Simulation summary

With r2SCAN+rVV10 shifted to the HSE06 gap, we obtain for monoclinic ScLaRb2Se4 (P2/m) a computed E_onset − E_g of 0.42 eV, an absorption threshold for vertical transitions at α = 10 μm⁻¹ of 3.24 eV, an α_dir(589 nm) of 0.00 per μm and a theoretical maximum power conversion efficiency of a 0.5 μm thick solar cell from direct absorption of 5.0 %.
Calculations on monoclinic Li2P2Se6 (C2/m) with r2SCAN shifted to the HSE06 gap yield a computed E_onset − E_g of 0.31 eV, an absorption threshold for vertical transitions at α = 10 μm⁻¹ of 2.48 eV, an α_dir(589 nm) of 0.00 per μm and a theoretical maximum power conversion efficiency of a 0.5 μm thick solar cell from direct absorption of 15.4 %.
Calculations on monoclinic Sc4SeS5 (C2/m) with r2SCAN shifted to the HSE06 gap yield a computed E_onset − E_g of 1.59 eV, an absorption threshold for vertical transitions at α = 10 μm⁻¹ of 3.11 eV, an α_dir(589 nm) of 0.37 per μm and a theoretical maximum power conversion efficiency of a 0.5 μm thick solar cell from direct absorption of 13.3 %.
Calculations on Sr2CuRh3O8 (Cm) with r2SCAN shifted to the HSE06 gap yield a computed E_onset − E_g of 0.09 eV, an absorption threshold for vertical transitions at α = 10 μm⁻¹ of 1.07 eV, an α_dir(589 nm) of 9.3 per μm and a theoretical maximum power conversion efficiency of a 0.5 μm thick solar cell from direct absorption of 28.2 %.